crystal  symmetry  case  functional  average distance from each atom to its closest neighbor [angstrom]  vertical distance between the film's topmost and bottommost nuclei [angstrom]  separation of the closest pair of atoms [angstrom]
HfO$_2$  P2$_1$2$_1$2, orthorhombic  (010) face, 7.7 Å thick film  DFT-PBEsol  1.997  6.966  1.918
WTa  Cmmm, orthorhombic  (010) face, 4.6 Å thick film  DFT-PBE  2.682  2.301  2.564